Computed values

Compound & Space group & Method & Result \\
\hline
LaMg$_{9}$Zn$_{3}$ & No. 12 & r2SCAN & interband ε$_{2}$ at 0.5 eV 86; interband ε$_{2}$ at 0.75 eV 70; interband ε$_{2}$ at 1 eV 60; interband ε$_{2}$ at 1.25 eV 57; interband ε$_{2}$ at 1.5 eV 46; interband ε$_{2}$ at 2 eV 22 \\
ZrTa$_{3}$ & No. 65 & r2SCAN & interband ε$_{2}$ at 3 eV 14; interband ε$_{2}$ at 5 eV 15 \\
NiAuBi2 & P-3m1 & r2SCAN & interband ε$_{2}$ at 0.5 eV 66; interband ε$_{2}$ at 0.75 eV 62; interband ε$_{2}$ at 1 eV 66; interband ε$_{2}$ at 1.25 eV 49; interband ε$_{2}$ at 1.5 eV 31; interband ε$_{2}$ at 2 eV 25 \\
Y8Si3AsTe4 & R-3m & r2SCAN+rVV10 & interband ε$_{2}$ at 3 eV 8.5; interband ε$_{2}$ at 5 eV 10 \\
Sc$_{2}$SnS & No. 166 & r2SCAN & interband ε$_{2}$ at 0.5 eV 39; interband ε$_{2}$ at 0.75 eV 36; interband ε$_{2}$ at 1 eV 32; interband ε$_{2}$ at 1.25 eV 28; interband ε$_{2}$ at 1.5 eV 28; interband ε$_{2}$ at 2 eV 17 \\
Sc$_{3}$Te$_{2}$Se & No. 12 & r2SCAN & interband ε$_{2}$ at 0.5 eV 73; interband ε$_{2}$ at 0.75 eV 30; interband ε$_{2}$ at 1 eV 26; interband ε$_{2}$ at 1.25 eV 19; interband ε$_{2}$ at 1.5 eV 11; interband ε$_{2}$ at 2 eV 4.6 \\
YCoP & No. 194 & r2SCAN & interband ε$_{2}$ at 0.5 eV 35; interband ε$_{2}$ at 0.75 eV 53; interband ε$_{2}$ at 1 eV 24; interband ε$_{2}$ at 1.25 eV 21; interband ε$_{2}$ at 1.5 eV 20; interband ε$_{2}$ at 2 eV 11 \\
CaNiO3 & I4/mcm & r2SCAN+U & interband ε$_{2}$ at 0.5 eV 37; interband ε$_{2}$ at 0.75 eV 24; interband ε$_{2}$ at 1 eV 13; interband ε$_{2}$ at 1.25 eV 8.9; interband ε$_{2}$ at 1.5 eV 6.6; interband ε$_{2}$ at 2 eV 5.4 \\
ordered Pd$_{2}$Sb$_{0.5}$As$_{0.5}$ & No. 36 & r2SCAN & interband ε$_{2}$ at 3 eV 11; interband ε$_{2}$ at 5 eV 6.6 \\
Sr$_{2}$Pd$_{3}$Ga & No. 194 & r2SCAN & interband ε$_{2}$ at 3 eV 12; interband ε$_{2}$ at 5 eV 4.8 \\
YScAl2 & Fm-3m & r2SCAN & interband ε$_{2}$ at 3 eV 17; interband ε$_{2}$ at 5 eV 6.0 \\
BaAu$_{3}$ & No. 47 & r2SCAN & interband ε$_{2}$ at 3 eV 6.0; interband ε$_{2}$ at 5 eV 5.0 \\
V$_{2}$WMn & No. 216 & r2SCAN & interband ε$_{2}$ at 0.5 eV 62; interband ε$_{2}$ at 0.75 eV 43; interband ε$_{2}$ at 1 eV 38; interband ε$_{2}$ at 1.25 eV 41; interband ε$_{2}$ at 1.5 eV 35; interband ε$_{2}$ at 2 eV 40 \\
YNi$_{2}$B$_{2}$ & No. 15 & r2SCAN & interband ε$_{2}$ at 0.5 eV 57; interband ε$_{2}$ at 0.75 eV 42; interband ε$_{2}$ at 1 eV 31; interband ε$_{2}$ at 1.25 eV 23; interband ε$_{2}$ at 1.5 eV 22; interband ε$_{2}$ at 2 eV 15 \\
Sr2Pt3CuAl4 & P-4m2 & r2SCAN & interband ε$_{2}$ at 0.5 eV 87; interband ε$_{2}$ at 0.75 eV 59; interband ε$_{2}$ at 1 eV 41; interband ε$_{2}$ at 1.25 eV 30; interband ε$_{2}$ at 1.5 eV 19; interband ε$_{2}$ at 2 eV 14 \\
Sr$_{2}$Pd$_{4}$As$_{3}$P & No. 115 & r2SCAN & interband ε$_{2}$ at 3 eV 4.1; interband ε$_{2}$ at 5 eV 6.1 \\